Computed values

PET-MAD-S 1.6 (machine-learned potential) gives Ti2WHfO8 (No. 25) (-0.75% biaxial strain in the (001) plane) (remark: doubtful: it relaxed to a cell whose proportions differ from the given one's by over 8%) a strain-induced change in total energy of 1.860 meV per atom and a ⟨σ∥⟩ (tension positive) of -0.778 GPa.